Formula, Case, Theory, Remark, Mean energy of the lowest V d resonance in the majority spin channel of the conduction band relative to the VBM [eV], Bottom edge of the lowest V d level (majority spin) in the CB relative to the VBM [eV], Maximum energy of the lowest majority-spin V d-like conduction-band resonance above E_VBM [eV], Occupancy f of the lowest V-d level in the CB (majority spin) [%], Share on V of the lowest majority-spin V d level in the conduction band [%]
4H-SiC (space group P6₃mc) in which V replaces 6.25% of the Si atoms (3.0×10²¹ cm⁻³), "periodic array of neutral dopants, site beside 4 C (quasi-cubic), at the undoped r2SCAN lattice, no spin-orbit coupling", TASK on r2SCAN geometries, not checked against measurements, 3.24, 2.59, 3.67, 0.0, 63